First-principles data

| crystal | system | functional | remark | result |
|---|---|---|---|---|
| CHCHCHC on the (111) surface of iridium precovered with 3.9 nitrogen atoms per nm² | 1.03 nm² cell | RPBE//rev-vdW-DF2 | the same calculation in rev-vdW-DF2 missed its lab check on clean surfaces | formation energy (against CH4(g) and H2(g)) 5.90 eV; change in adsorption energy from the clean surface (positive if weaker) 0.87 eV |
| CH₂OH/Rh(111) with 1.3 acac nm⁻² preadsorbed | 1.57 nm² cell, acac: acetylacetonate | r2SCAN+rVV10//rev-vdW-DF2 | the same calculation in rev-vdW-DF2 missed its lab check on clean surfaces; the slab's lower magnetic state isn't used | formation energy (against CH4(g), H2O(g) and H2(g)) 0.84 eV |
| aluminum vacancy (V_Al) in the vicinity of the Al₂O₃/Al₀.₂₅Ga₀.₇₅N(0001) interface | 3.4 Å into the Al0.25Ga0.75N from interface 1, the Ga face, (0001), of Al0.25Ga0.75N against Al2O3, at a site bonded to 4 N, Fermi level at the VBM of Al0.25Ga0.75N, against fcc Al | HSE | one site in one model; the defect moves or rebonds away from this site; a hybrid's energy for a metal is a doubtful reference; not checked against measurements | formation energy (charge +4) 6.77 eV; formation energy (charge +3) 7.05 eV; formation energy (charge +2) 7.96 eV |